First-principles data

With DD-r2SCAN, we obtain for a Zr atom occupying an Y lattice site adjacent to a Ge atom occupying an Y lattice site in cubic Y2O3 in Ia-3 (in its lowest form at each charge) (remark: the supercell may bias an open shell's anisotropy; not checked against measurements) a lowest (most negative or least positive) strain derivative of the formation energy among defect orientations, (001) biaxial tension, charge state -1, Fermi level at the valence band maximum of -76 meV/%, a largest (most positive) strain derivative of the formation energy among defect orientations, (001) biaxial tension, charge state -1, Fermi level at the valence band maximum of 53 meV/%, a minimum ∂E_form/∂ε over orientations, uniaxial tension along [110] with lateral relaxation, charge state -1, Fermi level at E_v of -56 meV/% and a formation energy change per unit tensile strain under [110] uniaxial stress, highest value over orientations, q = -1, E_F at the valence band maximum of 69 meV/%.